compound; space group; system; method; remark; result
amorphous TiO2 with 4.1×10¹⁴ OH/cm²; -; "MoCl5 adsorbed on a full inhibitor layer of acetic acid (bound by AcOH + OH* → C2H3O2* + H2O; 4.1 per nm²), less one molecule per cell,, in-plane cell area 1.46 nm²"; transition-state theory on r2SCAN+rVV10; "not checked against measurements; one patch of a glass that a learned potential made; with estimated vibrations"; "activation energy for molecular desorption from the Arrhenius equation at 400 °C 1.13 eV; log10(ν_des / s⁻¹) for desorption of the intact molecule at 400 °C 18.6; log10 k_des (k_des in s⁻¹) for desorption of the intact molecule at 250 °C 7.6; log10 k_des (k_des in s⁻¹) for desorption of the intact molecule at 400 °C 10.1; log10 k_des (k_des in s⁻¹) for desorption of the intact molecule at 550 °C 11.6"
W substituting for Ru at the Σ3 (112)[1-10] symmetric tilt grain boundary in CsCl-type RuAl; -; 1.15 solute atoms per nm²; PBEsol + Landauer transport; "the same calculation in r2SCAN missed its lab check on pure metals' clean boundaries; may not be converged"; "ΔRA relative to the clean boundary 0.173 fΩ m²; AR 0.795 fΩ m²; mean electron reflection probability 52.0 %; Landauer conductance per unit area 0.6545 ×10¹⁵ S/m²"
lanthanum-doped Ga0.75Sc0.25N, hexagonal BN-like polymorph with planarity enforced, 12.5% cation-site doping; -; stress-free, Ga30Sc12La6N48 SQS supercell, one configuration; DFT-PBEsol; not checked against measurements; "a lattice parameter 3.532 Å; lattice constant c 4.710 Å"
monoclinic HfO2(010) between TiN(001) electrodes with 3.7 more O per nm²; -; "O atom (bonded to 4 Hf at 2.12 to 2.33 Å; 2.5 Å from the defect's centre; 4.3 Å into the monoclinic HfO2(010) from the electrode's outer plane) at an O vacancy (2.0 Å into the monoclinic HfO2(010) from the electrode's outer plane) in a stack"; r2SCAN ΔSCF; "atoms' shifts narrowly missed their lab check; one small model of the interface; a lower structure may be missing; the shift's zero is unsure by a few tenths of an eV"; O 1s binding energy shift referenced to the average in defect-free monoclinic HfO2(010) at 3–5.5 Å from the metal 0.19 eV
Si at the Σ13 (510)[001] symmetric tilt grain boundary in bcc Mo; -; 1.32 solute atoms per nm²; DFT-PBEsol; the same calculation in r2SCAN missed its lab check; strongest-binding-site segregation energy, relative to the most stable site in bulk Mo (negative if bound) -0.88 eV
amorphous In-Zn mixed oxide with a molar In-to-Zn ratio of 1:5; -; "Zn atom (neighbours O at 1.99, 2.00 and 2.04 Å; H at 1.66 Å; nearest metal Zn at 2.97 Å; 1.66 Å from the defect) at interstitial H (charge -1; as H on metal; nearest metals Zn at 1.7 Å, Zn at 1.7 Å, In at 2.7 Å, In at 3.0 Å and Zn at 3.0 Å)"; LAK on r2SCAN geometries; "such values missed their lab check; a learned potential made the glass; usually not the lowest form at this charge"; "electric quadrupole interaction constant C_Q(⁶⁷Zn) -18.5 MHz; electric-field-gradient (EFG) asymmetry η 0.49"
AlH(CH3)2 + RhF6 → AlH(CH3)2F + RhF5 reaction with all species adsorbed on Al/Rh-terminated RhAl(110); -; -; harmonic transition-state theory on rev-vdW-DF2; "this method missed its lab check on barriers; a bond is so stretched that an adsorbate may be little more than its pieces; only an estimate, as no saddle converged"; "log10 k_fwd (s⁻¹ per site, unit coverages) at 200 °C 10.5; log10 k_fwd (s⁻¹ per site, unit coverages) at 300 °C 10.7; log10 k_fwd (s⁻¹ per site, unit coverages) at 400 °C 10.8"
one Cu atom on free-standing pristine monolayer GaS; -; where it lands; r2SCAN+rVV10; this method missed its lab check; out-of-plane distance from the centre plane of the sheet 3.56 Å
cubic copper; Fm-3m, #225; indium impurity atom on the (111) facet, substitutional In in the topmost Cu layer at the base of a close-packed step (type B, triangular microfacet), In–In spacing 7.6 Å along the step, unreconstructed vicinal (332) with 11.7 Å terraces; DFT-PBEsol; converged only to about 0.04 eV; work function change relative to the clean surface 0.08 eV
one Mo atom on a perfect, vacancy-free 1T-HfS2 ML sheet (freestanding); -; -; HSE06+rVV10 on r2SCAN+rVV10 geometries; "the same calculation in r2SCAN+rVV10 missed its lab check; may not be converged"; "binding energy at the global-minimum site with respect to the free atom, positive if bound 3.06 eV; transition-state energy relative to the isolated atom, for passage through the sheet -0.16 eV"
polar orthorhombic zirconia; -; molybdenum replacing zirconium (MoZr); DFT-r2SCAN; -; "nearest-neighbour Mo–O distance, charge state -4 2.10 Å; Mo off-site displacement, q = -4 0.72 Å"
a 5-atom Ru cluster on Rh(111); -; lowest form found, unreacted with the surface; r2SCAN+rVV10; "this method missed its lab check; the slab's magnetism may be an artefact"; "energy released per atom when isolated adatoms aggregate into the cluster (positive if exothermic) 0.74 eV; detachment energy of one atom to an isolated adatom 0.90 eV; per-atom energy with the bulk metal as zero 1.34 eV; energy released per atom on forming the adsorbed cluster from free gas-phase atoms (positive if exothermic) 5.33 eV; energy cost of dividing into two surface-bound clusters with 3 and 2 atoms 1.62 eV"
thermal atomic layer deposition of Ru on Ru(10-15) from RuO4 and NH3, with RuO4 dosed first; -; doses: 10 Pa for 2 s then 100 Pa for 10 s, with 5 s purges; a mean-field microkinetic model on r2SCAN+rVV10//rev-vdW-DF2 (worse than guessing on published processes); "this model missed its lab check; every site acts as a step edge in the model; no growth of Ru; that may be false, as this functional puts deposition too far uphill"; "net number of Ru atoms deposited per unit area per cycle at 100 °C 0.00 atoms/nm²; net number of Ru atoms deposited per unit area per cycle at 200 °C 0.0064 atoms/nm²"
(101) surface of α-cristobalite SiO2 with a single-silanol density of 4.9 nm⁻²; -; "etch step (*O)3Sn(OH) + HF(g) → (*O)3SnF + H2O(g) (HF replacing OH; Sn in place of the reacting Si atom), A_cell = 1.63 nm²"; rev-vdW-DF2//r2SCAN+rVV10; "r2SCAN+rVV10 missed its lab check on barriers; a higher saddle may lie on the way; the saddle covers only a later part of the step; the saddle covers only part of the step"; reverse barrier height measured from the adsorbed product state 0.12 eV
gas-phase dissociation BCl(OtBu) → BCl + OtBu; -; -; r2SCAN-D4//ωB97X-D3(BJ); not checked against measurements; bond dissociation energy at 0 K 4.44 eV
gas-phase dissociative ionization e⁻ + GaCl(NEt2) → Ga(NEt2)⁺ + Cl + 2 e⁻; -; -; B2GP-PLYP-D3(BJ)//ωB97X-D3(BJ); not checked against measurements; thermochemical threshold E_th(0 K) 9.73 eV
gas-phase bond fission of HfOI yielding HfO + I; -; -; CCSD(T)//ωB97X-D3(BJ); not checked against measurements; bond dissociation energy at 0 K 2.62 eV
bare W(110) surface; -; "reaction HfCp(NMe2)3 → C11H22HfN3* + H* (by C-H scission; HfCp(NMe2)3 = (cyclopentadienyl)tris(dimethylamido)hafnium) at a full inhibitor layer of thiophene (bound by thiophene → C4H4S*; 2.7 per nm²), in-plane cell area 1.48 nm²"; r2SCAN+rVV10; -; "transition-state C–H distance (reacting atoms) 1.79 Å; transition-state H–W distance (reacting atoms) 2.11 Å; transition-state C–W distance (reacting atoms) 3.66 Å"
aqueous cleavage of the Si-O bond of Si(OSi(OH)3)2(OH)-OSi(OH)3 (a cluster model of SiO2) by water; -; associative pathway in pure water, 3 extra explicit H2O; ωB97M-V/SMD//B3LYP-D4; "this method missed its lab check; the change with temperature is unreliable"; "Gibbs energy of activation at 80 °C taken as the largest increase from the reactants or any preceding minimum 91.6 kJ mol⁻¹; common logarithm of the transition-state theory (TST) rate per bond per second in pure water at 80 °C -0.7; Gibbs energy of activation at 160 °C taken as the largest increase from the reactants or any preceding minimum 108.9 kJ mol⁻¹; common logarithm of the transition-state theory (TST) rate per bond per second in pure water at 160 °C -0.2"
4H-silicon carbide; -; mercury replacing silicon (HgSi), h configuration on the Si sublattice, M(q = +1) = 3 μ_B, M(q = 0) = 2 μ_B; HISS; this method missed its lab check; "charge-state transition level (+/0) referenced to the VBM 0.79 eV; charge-state transition level (+/0) under the CBM 2.89 eV"
Br-modified H-Si(111) (originally one H on each top Si, 5.2 Br/nm² in place of H); -; recoil ejection of SiBr from the surface, 16.42 eV of recoil energy imparted along the outward normal to the entire SiBr moiety, attached via 3 Si–Si bonds with its Si lying 2.23 Å beneath the topmost atom, 1.15 nm² simulation cell, 0 K, single run; r2SCAN molecular dynamics; -; "ΔE_pot at 82.49 fs 8.99 eV; ΔE_pot at 95.69 fs 9.83 eV"
the aqueous cleavage of the Ge-O bond of Ge(OH)3-OSi(OH)3 (a cluster model of SiGe's oxide) by HF with H3O⁺; -; 3 further explicit waters, etchant at 1 mol/L, its parts already together, an alternative to the lowest path found, associative path; LC-ωPBE-D3(BJ)/SMD//B3LYP-D4; this method missed its lab check; Gibbs energy of activation at 25 °C taken as the largest increase from the reactants or any preceding minimum 41.4 kJ mol⁻¹
second intermediate in the aqueous cleavage of the Si-N bond of Si(NH2)2(OH)-NHSiH3 (a cluster model of silicon nitride) by HF with H3PO4; -; "3 further explicit waters, etchant at 1 mol/L, its parts already together, associative path; at this point: adduct"; B3LYP-D4/C-PCM; -; "d(Si–N) for the bond to the leaving group 1.765 Å; silicon–fluorine distance in the new bond 1.697 Å; ∠(new ligand–central atom–leaving group) 95 deg"
amorphous AlOF; -; reaction Al* + 3 F* + 3 Zn(C2H5)2(g) → Al vacancy + Al(C2H5)3(g) + 3 ZnF(C2H5)(g) at a top Al atom (originally bonded to 4 F and 2 O), in a rebuilt form of the surface, 1.39 nm² cell; rev-vdW-DF2//r2SCAN+rVV10; "r2SCAN+rVV10 missed its lab check on which materials etch; one site of one small amorphous model"; energy of the overall reaction per atom removed 6.86 eV
SiHCl3 adsorbate on a fluorinated α-Al2O3(0001) slab, 15.3 bridging F atoms/nm²; -; not dissociated, surface concentration 0.73E14 cm-2; ωB97M-V//r2SCAN+rVV10; not checked against measurements; ΔE_ads (negative means binding) -0.35 eV
monoclinic HfO2; P21/c; interstitial As; G₀W₀@r2SCAN + r2SCAN relaxation energies; "a lower state may be missing; the host's gap may be too narrow; not converged with the cell's size; not checked against measurements"; charge-state transition level (−/3−) referenced to the VBM 4.57 eV
cubic indium phosphide; F-43m, #216; tungsten replacing indium (WIn), q = +1, 2 unpaired spins; DFT-HSE06; -; diagonal element of the isotropic on-site force-constant matrix of W 17.9 eV/Å²
amorphous In-Ga-Zn oxide (In:Ga:Zn = 1:1:2); -; "Zn atom (bonded to 3 O; 3.44 Å from the defect) at an O vacancy holding two H (charge 0; as two H on metals; the missing O was bonded to 1 In, 1 Ga and 2 Zn; nearest metals In at 1.9 Å, Zn at 2.4 Å, Zn at 2.4 Å, Ga at 2.7 Å and Zn at 3.4 Å)"; LAK on r2SCAN geometries; "such values missed their lab check; a learned potential made the glass; includes a lasting rearrangement of the glass"; electric quadrupole interaction constant C_Q(⁶⁷Zn) 51.6 MHz
polar orthorhombic (space group No. 29) Hf0.5Zr0.5O2 with Si on 3.12% of cation sites and uncompensated V_O on 3.12% of the O sublattice; -; stress-free, Zr16Hf15SiO62 SQS supercell, one configuration; r2SCAN+rVV10; not checked against measurements; "Hill average of the bulk modulus, K_H 199 GPa; shear modulus (Voigt–Reuss–Hill average) 106 GPa"
gas-phase dissociative electron attachment e⁻ + SiMe2(vinyl) → SiMe2 + C2H3⁻; -; -; PBE0-D3(BJ)//ωB97X-D3(BJ); not checked against measurements; thermochemical threshold E_th(0 K) 2.74 eV
(010) facet of YF3; -; ligand transfer F* + Hhfac → hfac* + HF, which hands hfac to a top Y atom (originally bonded to 8 F), 1.66 nm² slab cell; transition-state theory on r2SCAN+rVV10; "this method missed its lab check on barriers; the products lie above the transition state"; "log10 of the pseudo-first-order rate constant in s⁻¹ per free site, from the gas at 1 Torr and 350 °C 4.1; log10 of the first-order rate constant in s⁻¹ for reaction of the adsorbed reactant at 150 °C 5.5; log10 of the first-order rate constant in s⁻¹ for reaction of the adsorbed reactant at 250 °C 7.0; log10 of the first-order rate constant in s⁻¹ for reaction of the adsorbed reactant at 350 °C 8.0"
amorphous In-Ga-Zn oxide (In:Ga:Zn = 1:3:6); -; "Zn atom (bonded to 4 O; 3.92 Å from the defect) at an O vacancy holding one H (charge -1; as H on metal; the missing O was bonded to 1 Ga and 3 Zn; nearest metals Zn at 1.4 Å, Zn at 1.4 Å, Zn at 1.6 Å, Zn at 3.4 Å and Zn at 3.4 Å)"; DFT-r2SCAN; "such values missed their lab check; a learned potential made the glass; metals trap two of the electrons, and in HSE06 such forms are almost never as stable as charge +1"; "electric quadrupole interaction constant C_Q(⁶⁷Zn) -18.9 MHz; electric-field-gradient (EFG) asymmetry η 0.54"